DFT results

[r²SCAN on HSE06 geometries] wurtzite gallium mononitride, complex formed by H in an interstitial position and Li on the Ga site, charge +1, spin 1, about Cs symmetry, nucleus: Ga with 4 N at 1.93 to 1.95 Å, 1.95 Å from the atom with the most spin, mean of 2 alike, the lower in isotropic coupling's size of 2 such: e²qQ/h for ⁶⁹Ga = 10.6 MHz, atomic spin population (Voronoi partitioning) = -0.007 electrons